gas-phase dissociative electron attachment e⁻ + Me2C=CH2 → CH3C(CH2)2 + H⁻, parent molecule: isobutene / CCSD(T)//ωB97X-D3(BJ) (remark: not checked against measurements) / reaction threshold energy from thermochemistry at 0 K: 3.06 eV
4H-SiC, nearest-neighbor H_i–N_i pair, 4H polytype, charge +1, spin 1/2, about Cs symmetry, nucleus: Si with 4 C at 1.84 to 1.88 Å, 2.65 Å from the atom with the most spin, mean of 2 alike / PBEsol on HSE06 geometries (remark: the isotropic part lacks core polarization) / isotropic hyperfine interaction with the ²⁹Si nucleus: -40.6 MHz / silicon-29 dipolar hyperfine coupling constant (A∥ − A_iso)/2: -11.1 MHz
rutile-type TiO2–ZrO2 superlattice with (100) interfaces, 1 and 1 cation planes in turn, stress-free, space group Cmc21, the ideal rutile cell's axes / GGA-PBEsol (remark: not checked against measurements) / cell parameter a: 4.722 angstrom / b: 4.722 angstrom / unit cell parameter c: 3.147 angstrom / volume per formula unit: 35.06 Å³ / largest cell-angle deviation Δθ_max from 90°: 1.7 °
AlN, nearest-neighbor O_N–H_i pair, charge +1, spin 1/2, about Cs symmetry, nucleus: N with 4 Al at 1.89 to 1.92 Å and 1 H at 2.14 Å, 2.14 Å from the atom with the most spin / DD-PBE0 on HSE06 geometries (remark: this charge is never the stable one) / ¹⁴N Fermi contact hyperfine constant: 8.67 MHz / dipolar hyperfine coupling T of ¹⁴N (A∥ = A_iso + 2T): 2.94 MHz / ¹⁴N NQCC: 0.21 MHz / Voronoi atomic spin population ρ: 0.051 electrons
CH3CHCHC(CH3)O* → CH3CCHC(CH3)O* + H* on Al/Sc-terminated Al3Sc(111) / harmonic transition-state theory on optB88-vdW//rev-vdW-DF2 (remark: the same calculation in rev-vdW-DF2 missed its lab check on barriers) / log10(k1/s⁻¹), forward step, T = 200 °C: 5.0 / log10(k1/s⁻¹), forward step, T = 300 °C: 6.5 / log10(k1/s⁻¹), forward step, T = 400 °C: 7.5 / log10 of the reverse rate coefficient in s⁻¹ per surface site at 300 °C, for unit coverages of the reacting species: 3.9 / common logarithm of the reaction probability per molecule striking the surface from the gas at 300 °C: 0.0
gaseous ZnEt2(thf)⁻, doublet, in loosely held pieces, anion of: diethyl(tetrahydrofuran)zinc / ωB97X-D3(BJ) (remark: the ion is at best metastable) / Hirshfeld partial charge on zinc: 0.05 e / Hirshfeld spin on Zn: 0.59
diamond cubic Si in Fd-3m, interstitial N next to interstitial O, charge 0, spin 1/2, about Cs symmetry, nucleus: Si with 4 Si at 2.34 to 2.36 Å, 3.78 Å from the atom with the most spin, mean of 2 alike / PBEsol on HSE06 geometries (remark: this charge is never the stable one; the isotropic part lacks core polarization) / isotropic hyperfine interaction with the ²⁹Si nucleus: -19.1 MHz / silicon-29 dipolar hyperfine coupling constant (A∥ − A_iso)/2: -3.37 MHz
transition state of the gas-phase oxygen transfer MoCl4 + N2O → MoOCl4 + N2, on the singlet potential energy surface / ωB97X-D3(BJ) (remark: spin-contaminated) / bond-breaking N···O distance: 1.48 angstrom / breaking-bond N-O MBO: 0.71 / Mo···O separation in the nascent bond: 1.94 angstrom / forming-bond Mo-O Mayer BO: 0.86
amorphous In-Ga-Zn oxide (In:Ga:Zn = 2:1:2), O atom (bonded to 1 In and 2 Ga at 1.85 to 2.28 Å), defect-free, quenched sample 3 / LAK on r2SCAN geometries (remark: such values missed their lab check; a learned potential made the glass; the sign means little, as η is near 1) / oxygen-17 quadrupolar coupling C_Q: -3.58 MHz
SiCl2 adsorbed on hydroxylated monoclinic HfO2(-111), with 2.3 terminal OH and 2.3 bridging OH per nm², coverage 0.76 per nm², intact / r2SCAN+rVV10 (remark: at best metastable, as a reacted form is lower in r2SCAN+rVV10) / shortest Cl-Hf bond length between adsorbate and surface: 2.69 angstrom / shortest Si-O bond length between adsorbate and surface: 1.79 angstrom / largest Δd(Si-Cl) on adsorption: 0.324 angstrom
Ru(0001)-(2×2) with 0.25 ML of O in hcp sites, F atom (bonded to B, and to Ru of the surface) of intact adsorbed BF3, areal coverage of 0.99 per square nanometer / r2SCAN on r2SCAN+rVV10 geometries / Bader effective charge of fluorine in the ground state: -0.81 e / Bader charge of F with the core hole (hole charge included): -0.06 e / Bader electron gain ΔN of the adsorbate in response to core ionization (overestimates the transferred charge): 0.24
polar orthorhombic ZrO2 with Ce substituting for 12.5% of the cations, fully relaxed, single Zr28Ce4O64 SQS / GGA-PBEsol (remark: not checked against measurements) / calculated energy gap (counting any defect levels): 2.02 eV
reaction Co(iPr-amd)2(g) + 2 SiH3CH3(g) → CoSi2(s) + 2 CH3CCH(g) + 4 CH3CN(g) + 2 C2H4(g) + 9 H2(g), iPr-amd: N,N'-diisopropylacetamidinate / ωB97M(2) with measured sublimation enthalpies and rev-vdW-DF2's formation energy of the solid (remark: the same calculation in ωB97M-V missed its lab check) / 298 K reaction enthalpy: 9.21 eV
interstitial O near the interface of SiO2 on Si3N4, 0.5 Å into the amorphous Si3N4 from interface 1, bonded to 2 Si at charge +1, bonded to 2 Si at charge -2, Fermi level at the VBM of amorphous Si3N4, against O2 molecules / r2SCAN meta-GGA (remark: one site in one model; its depth differs with its charge; not checked against measurements) / defect formation energy E_f for q = -2: 1.05 eV
argutite (GeO2), Cl_i / HSE06 hybrid DFT / shortest Cl–O bond length, q = +3: 1.62 angstrom / shortest Cl–O bond length, q = +1: 1.71 angstrom / shortest Cl–Ge bond length, q = -1: 2.15 angstrom
one CO2 molecule on a defect-free, unsupported hexagonal SiO2 bilayer membrane, physisorbed / HSE06-D3(BJ) on r2SCAN+rVV10 geometries / calculated occupied–unoccupied gap at the Brillouin-zone centre (84-atom periodic sheet): 7.34 eV